Calculated properties

[r2SCAN meta-GGA] amorphous phase of In-Ga-Zn-O with 1:1:4 cation stoichiometry, In atom (bonded to 5 O; 3.86 Å from the defect) at interstitial H (charge +1; as a hydroxyl; nearest metals Zn at 2.3 Å, Zn at 2.4 Å, Zn at 2.4 Å, In at 2.5 Å and Zn at 2.6 Å) (remark: not checked against measurements; a learned potential made the glass; includes a lasting rearrangement of the glass; without the cell's charged background, about 0.2 eV higher per unit of positive charge; with the core hole its sign may differ): ΔE_B(In 1s, initial state) with respect to the pristine-film In average = 0.13 eV, In 1s binding energy shift without final-state effects, relative to the same atom in the absence of the defect = -0.04 eV
[r2SCAN meta-GGA] amorphous phase of In-Ga-Zn-O with 5:1:3 cation stoichiometry, In atom (bonded to 5 O and 1 H; to 6 O without the defect; 2.06 Å from the defect) at an O vacancy holding two H (charge 0; as two H on metals; the missing O was bonded to 2 In and 1 Zn; nearest metals In at 2.1 Å, In at 2.1 Å, Zn at 2.2 Å, In at 3.2 Å and Zn at 3.2 Å) (remark: not checked against measurements; a learned potential made the glass; with the core hole its sign may differ): ΔE_B(In 1s, initial state) with respect to the pristine-film In average = 0.20 eV, In 1s binding energy shift without final-state effects, relative to the same atom in the absence of the defect = 0.45 eV
[r2SCAN meta-GGA] indium zinc oxide (amorphous, 5 In per 1 Zn), In atom (bonded to 5 O; 2.67 Å from the defect) at an O vacancy (charge +2; the missing O was bonded to 4 In; nearest metals In at 2.3 Å, In at 2.5 Å, In at 2.6 Å, In at 2.7 Å and Zn at 3.2 Å) (remark: not checked against measurements; a learned potential made the glass; without the cell's charged background, about 0.2 eV higher per unit of positive charge; with the core hole its sign may differ): ΔE_B(In 1s, initial state) with respect to the pristine-film In average = 0.43 eV, In 1s binding energy shift without final-state effects, relative to the same atom in the absence of the defect = 0.03 eV
[r2SCAN meta-GGA] amorphous InGaZnO4, In atom (bonded to 5 O; 3.65 Å from the defect) at an O vacancy (charge 0; the missing O was bonded to 1 In, 1 Ga and 2 Zn; nearest metals In at 1.7 Å, Zn at 1.9 Å, Zn at 2.1 Å, Ga at 2.6 Å and In at 3.3 Å) (remark: not checked against measurements; a learned potential made the glass; with the core hole its sign may differ): ΔE_B(In 1s, initial state) with respect to the pristine-film In average = 0.07 eV, In 1s binding energy shift without final-state effects, relative to the same atom in the absence of the defect = 0.08 eV
[r2SCAN meta-GGA] amorphous In-Ga-Zn oxide (In:Ga:Zn = 10:1:1), In atom (neighbours O at 2.09, 2.11, 2.19 and 2.24 Å; H at 1.85 Å; nearest metal In at 3.25 Å; 1.85 Å from the defect) at an O vacancy holding one H (charge +1; as H on metal; the missing O was bonded to 4 In; nearest metals In at 2.2 Å, In at 2.2 Å, In at 2.5 Å, In at 3.1 Å and Zn at 3.4 Å) (remark: not checked against measurements; a learned potential made the glass; without the cell's charged background, about 0.2 eV higher per unit of positive charge; with the core hole its sign may differ): ΔE_B(In 1s, initial state) with respect to the pristine-film In average = 0.39 eV, In 1s binding energy shift without final-state effects, relative to the same atom in the absence of the defect = 0.20 eV
[r2SCAN meta-GGA] amorphous In-Ga-Zn oxide (In:Ga:Zn = 5:1:6), In atom (bonded to 5 O; to 6 O without the defect; 2.45 Å from the defect) at an O vacancy (charge +2; the missing O was bonded to 2 In and 1 Zn; nearest metals Zn at 2.1 Å, In at 2.4 Å, In at 2.4 Å, Zn at 3.0 Å and In at 3.3 Å) (remark: not checked against measurements; a learned potential made the glass; includes a lasting rearrangement of the glass; without the cell's charged background, about 0.2 eV higher per unit of positive charge; with the core hole its sign may differ): ΔE_B(In 1s, initial state) with respect to the pristine-film In average = 0.27 eV, In 1s binding energy shift without final-state effects, relative to the same atom in the absence of the defect = 0.25 eV
[r2SCAN meta-GGA] indium gallium oxide (amorphous, 3 In per 1 Ga), In atom (neighbours O at 2.07, 2.14, 2.23, 2.25 and 2.30 Å; H at 1.77 Å; nearest metal In at 3.00 Å; 1.77 Å from the defect) at interstitial H (charge -1; as H on metal; nearest metals In at 1.8 Å, In at 2.2 Å, In at 2.5 Å, In at 3.0 Å and In at 3.1 Å) (remark: not checked against measurements; a learned potential made the glass; usually not the lowest form at this charge; without the cell's charged background, about 0.2 eV higher per unit of positive charge; with the core hole its sign may differ): ΔE_B(In 1s, initial state) with respect to the pristine-film In average = -0.35 eV, In 1s binding energy shift without final-state effects, relative to the same atom in the absence of the defect = -0.40 eV
[r2SCAN meta-GGA] amorphous phase of In-Ga-Zn-O with 2:1:1 cation stoichiometry, In atom (bonded to 4 O; to 5 O without the defect; 2.66 Å from the defect) at an O vacancy (charge 0; the missing O was bonded to 4 In; nearest metals In at 1.9 Å, In at 2.2 Å, In at 2.6 Å, In at 2.7 Å and Zn at 3.2 Å) (remark: not checked against measurements; a learned potential made the glass; with the core hole its sign may differ): ΔE_B(In 1s, initial state) with respect to the pristine-film In average = 0.07 eV, In 1s binding energy shift without final-state effects, relative to the same atom in the absence of the defect = 0.18 eV
[r2SCAN meta-GGA] amorphous phase of In-Ga-Zn-O with 2:1:2 cation stoichiometry, In atom (bonded to 5 O; 2.52 Å from the defect) at an O vacancy holding two H (charge +2; as one H on metal and a hydroxyl; the missing O was bonded to 3 In and 1 Ga; nearest metals Ga at 1.8 Å, In at 2.3 Å, In at 2.5 Å, In at 2.5 Å and Ga at 3.6 Å) (remark: not checked against measurements; a learned potential made the glass; without the cell's charged background, about 0.2 eV higher per unit of positive charge; with the core hole its sign may differ): ΔE_B(In 1s, initial state) with respect to the pristine-film In average = 0.31 eV, In 1s binding energy shift without final-state effects, relative to the same atom in the absence of the defect = 0.04 eV
[r2SCAN meta-GGA] am-In₂O₃, In atom (bonded to 6 O; 3.82 Å from the defect) at interstitial H (charge -1; as a hydroxyl; nearest metals In at 2.4 Å, In at 2.5 Å, In at 2.6 Å, In at 2.8 Å and In at 3.1 Å) (remark: not checked against measurements; a learned potential made the glass; the structure isn't a minimum in HSE06; metals trap two of the electrons, and in HSE06 such forms are almost never as stable as charge +1; includes a lasting rearrangement of the glass; without the cell's charged background, about 0.2 eV higher per unit of positive charge; with the core hole its sign may differ): ΔE_B(In 1s, initial state) with respect to the pristine-film In average = -0.13 eV, In 1s binding energy shift without final-state effects, relative to the same atom in the absence of the defect = 0.25 eV
[r2SCAN meta-GGA] indium gallium oxide (amorphous, 1 In per 2 Ga), In atom (with a share of the trapped electrons; neighbours O at 2.07, 2.13, 2.18 and 2.37 Å; nearest metal In at 2.88 Å; 2.19 Å from the defect) at an O vacancy holding one H (charge -1; as H on metal; the missing O was bonded to 4 In; nearest metals In at 2.0 Å, In at 2.1 Å, In at 2.2 Å, In at 2.8 Å and Ga at 3.3 Å) (remark: not checked against measurements; a learned potential made the glass; metals trap two of the electrons, and in HSE06 such forms are almost never as stable as charge +1; without the cell's charged background, about 0.2 eV higher per unit of positive charge; with the core hole its sign may differ): ΔE_B(In 1s, initial state) with respect to the pristine-film In average = 0.14 eV, In 1s binding energy shift without final-state effects, relative to the same atom in the absence of the defect = -0.23 eV
[r2SCAN meta-GGA] amorphous phase of In-Ga-Zn-O with 3:1:1 cation stoichiometry, In atom (with a share of the trapped electrons; neighbours O at 2.14, 2.21 and 2.26 Å; nearest metal Ga at 3.13 Å; 1.3 Å from the defect) at an O vacancy (charge 0; the missing O was bonded to 2 In and 1 Zn; nearest metals In at 1.3 Å, In at 2.2 Å, Zn at 2.8 Å, Ga at 3.2 Å and In at 3.5 Å) (remark: not checked against measurements; a learned potential made the glass; includes a lasting rearrangement of the glass; with the core hole its sign may differ): ΔE_B(In 1s, initial state) with respect to the pristine-film In average = 0.49 eV, In 1s binding energy shift without final-state effects, relative to the same atom in the absence of the defect = 0.86 eV
[r2SCAN meta-GGA] amorphous phase of In-Ga-Zn-O with 4:2:3 cation stoichiometry, In atom (bonded to 5 O; 3.89 Å from the defect) at an O vacancy holding two H (charge +2; as one H on metal and a hydroxyl; the missing O was bonded to 1 In, 1 Ga and 2 Zn; nearest metals Ga at 1.8 Å, Zn at 2.1 Å, In at 2.5 Å, Zn at 2.9 Å and Zn at 3.5 Å) (remark: not checked against measurements; a learned potential made the glass; without the cell's charged background, about 0.2 eV higher per unit of positive charge; with the core hole its sign may differ): ΔE_B(In 1s, initial state) with respect to the pristine-film In average = 0.30 eV, In 1s binding energy shift without final-state effects, relative to the same atom in the absence of the defect = 0.42 eV
[r2SCAN meta-GGA] amorphous phase of In-Ga-Zn-O with 4:1:1 cation stoichiometry, In atom (bonded to 5 O and 1 H; to 6 O without the defect; 2.18 Å from the defect) at an O vacancy holding two H (charge 0; as two H on metals; the missing O was bonded to 3 In and 1 Ga; nearest metals In at 2.2 Å, In at 2.2 Å, In at 2.2 Å, Ga at 2.3 Å and In at 3.1 Å) (remark: not checked against measurements; a learned potential made the glass; with the core hole its sign may differ): ΔE_B(In 1s, initial state) with respect to the pristine-film In average = 0.20 eV, In 1s binding energy shift without final-state effects, relative to the same atom in the absence of the defect = 0.32 eV
[r2SCAN meta-GGA] amorphous phase of In-Ga-Zn-O with 2:3:1 cation stoichiometry, In atom (bonded to 6 O; to 5 O without the defect; 3.54 Å from the defect) at an O vacancy holding one H (charge +1; as H on metal; the missing O was bonded to 2 In, 1 Ga and 1 Zn; nearest metals Ga at 1.8 Å, In at 2.1 Å, Zn at 2.5 Å, In at 2.5 Å and In at 3.6 Å) (remark: not checked against measurements; a learned potential made the glass; without the cell's charged background, about 0.2 eV higher per unit of positive charge; with the core hole its sign may differ): ΔE_B(In 1s, initial state) with respect to the pristine-film In average = 0.06 eV, In 1s binding energy shift without final-state effects, relative to the same atom in the absence of the defect = 0.10 eV
[r2SCAN meta-GGA] amorphous phase of In-Ga-Zn-O with 2:2:1 cation stoichiometry, In atom (with a share of the trapped electrons; neighbours O at 2.10, 2.12, 2.32 and 2.40 Å; nearest metal In at 2.77 Å; 2.47 Å from the defect) at interstitial H (charge -1; as a hydroxyl; nearest metals In at 2.5 Å, In at 2.7 Å, Ga at 2.8 Å, In at 2.8 Å and In at 2.9 Å) (remark: not checked against measurements; a learned potential made the glass; metals trap two of the electrons, and in HSE06 such forms are almost never as stable as charge +1; without the cell's charged background, about 0.2 eV higher per unit of positive charge; with the core hole its sign may differ): ΔE_B(In 1s, initial state) with respect to the pristine-film In average = 0.22 eV, In 1s binding energy shift without final-state effects, relative to the same atom in the absence of the defect = -0.04 eV
[r2SCAN meta-GGA] indium zinc oxide (amorphous, 1 In per 3 Zn), In atom (bonded to 5 O; 3.99 Å from the defect) at an O vacancy holding one H (charge -1; as H on metal; the missing O was bonded to 1 In and 3 Zn; nearest metals Zn at 2.0 Å, Zn at 2.1 Å, Zn at 2.4 Å, In at 2.5 Å and Zn at 3.1 Å) (remark: not checked against measurements; a learned potential made the glass; it may ionize in a larger cell; metals trap two of the electrons, and in HSE06 such forms are almost never as stable as charge +1; includes a lasting rearrangement of the glass; without the cell's charged background, about 0.2 eV higher per unit of positive charge; with the core hole its sign may differ): ΔE_B(In 1s, initial state) with respect to the pristine-film In average = 0.30 eV, In 1s binding energy shift without final-state effects, relative to the same atom in the absence of the defect = 0.25 eV
[r2SCAN meta-GGA] indium zinc oxide (amorphous, 2 In per 1 Zn), In atom (bonded to 5 O; 3.90 Å from the defect) at interstitial H (charge -1; as H on metal; nearest metals Zn at 1.7 Å, In at 2.0 Å, Zn at 2.7 Å, In at 2.8 Å and In at 3.2 Å) (remark: not checked against measurements; a learned potential made the glass; usually not the lowest form at this charge; without the cell's charged background, about 0.2 eV higher per unit of positive charge; with the core hole its sign may differ): ΔE_B(In 1s, initial state) with respect to the pristine-film In average = -0.23 eV, In 1s binding energy shift without final-state effects, relative to the same atom in the absence of the defect = -0.12 eV
[r2SCAN meta-GGA] indium gallium oxide (amorphous, 2 In per 1 Ga), In atom (bonded to 6 O and 1 H; to 6 O without the defect; 2.30 Å from the defect) at an O vacancy holding two H (charge 0; as two H on metals; the missing O was bonded to 4 In; nearest metals In at 2.1 Å, In at 2.2 Å, In at 2.6 Å, In at 2.6 Å and In at 3.5 Å) (remark: not checked against measurements; a learned potential made the glass; with the core hole its sign may differ): ΔE_B(In 1s, initial state) with respect to the pristine-film In average = 0.58 eV, In 1s binding energy shift without final-state effects, relative to the same atom in the absence of the defect = 0.46 eV
[r2SCAN meta-GGA] amorphous phase of In-Ga-Zn-O with 1:1:2 cation stoichiometry, In atom (neighbours O at 2.04, 2.09, 2.14, 2.22 and 2.27 Å; nearest metal Ga at 2.99 Å; 2.83 Å from the defect) at interstitial H (charge +1; as a hydroxyl; nearest metals In at 2.5 Å, In at 2.6 Å, Zn at 2.7 Å, In at 2.8 Å and Zn at 2.8 Å) (remark: not checked against measurements; a learned potential made the glass; without the cell's charged background, about 0.2 eV higher per unit of positive charge; with the core hole its sign may differ): ΔE_B(In 1s, initial state) with respect to the pristine-film In average = 0.19 eV, In 1s binding energy shift without final-state effects, relative to the same atom in the absence of the defect = 0.32 eV
[r2SCAN meta-GGA] amorphous phase of In-Ga-Zn-O with 3:1:2 cation stoichiometry, In atom (bonded to 6 O; 3.97 Å from the defect) at an O vacancy holding one H (charge -1; as H on metal; the missing O was bonded to 3 In and 1 Zn; nearest metals In at 1.7 Å, In at 2.1 Å, In at 2.5 Å, In at 2.7 Å and Zn at 3.7 Å) (remark: not checked against measurements; a learned potential made the glass; it may ionize in a larger cell; metals trap two of the electrons, and in HSE06 such forms are almost never as stable as charge +1; without the cell's charged background, about 0.2 eV higher per unit of positive charge; with the core hole its sign may differ): ΔE_B(In 1s, initial state) with respect to the pristine-film In average = -0.20 eV, In 1s binding energy shift without final-state effects, relative to the same atom in the absence of the defect = 0.03 eV
[r2SCAN meta-GGA] amorphous phase of In-Ga-Zn-O with 1:3:2 cation stoichiometry, In atom (bonded to 5 O; to 6 O without the defect; 2.76 Å from the defect) at interstitial H (charge -1; as H on metal; nearest metals Zn at 1.9 Å, In at 1.9 Å, Ga at 2.6 Å, In at 2.8 Å and Zn at 2.8 Å) (remark: not checked against measurements; a learned potential made the glass; usually not the lowest form at this charge; includes a lasting rearrangement of the glass; without the cell's charged background, about 0.2 eV higher per unit of positive charge; with the core hole its sign may differ): ΔE_B(In 1s, initial state) with respect to the pristine-film In average = -0.06 eV, In 1s binding energy shift without final-state effects, relative to the same atom in the absence of the defect = -0.06 eV
[r2SCAN meta-GGA] amorphous phase of In-Ga-Zn-O with 1:2:1 cation stoichiometry, In atom (bonded to 5 O and 1 H; to 5 O without the defect; 1.97 Å from the defect) at an O vacancy holding one H (charge -1; as H on metal; the missing O was bonded to 1 In, 2 Ga and 1 Zn; nearest metals Zn at 1.8 Å, In at 2.2 Å, Ga at 2.4 Å, Ga at 3.1 Å and Zn at 3.4 Å) (remark: not checked against measurements; a learned potential made the glass; it may ionize in a larger cell; metals trap two of the electrons, and in HSE06 such forms are almost never as stable as charge +1; without the cell's charged background, about 0.2 eV higher per unit of positive charge; with the core hole its sign may differ): ΔE_B(In 1s, initial state) with respect to the pristine-film In average = 0.09 eV, In 1s binding energy shift without final-state effects, relative to the same atom in the absence of the defect = -0.20 eV
[r2SCAN meta-GGA] amorphous phase of In-Ga-Zn-O with 1:4:1 cation stoichiometry, In atom (bonded to 5 O; 3.34 Å from the defect) at an O vacancy (charge +2; the missing O was bonded to 1 In and 2 Ga; nearest metals In at 2.2 Å, Ga at 2.7 Å, Ga at 2.8 Å, In at 3.3 Å and Ga at 3.5 Å) (remark: not checked against measurements; a learned potential made the glass; without the cell's charged background, about 0.2 eV higher per unit of positive charge; with the core hole its sign may differ): ΔE_B(In 1s, initial state) with respect to the pristine-film In average = 0.44 eV, In 1s binding energy shift without final-state effects, relative to the same atom in the absence of the defect = 0.08 eV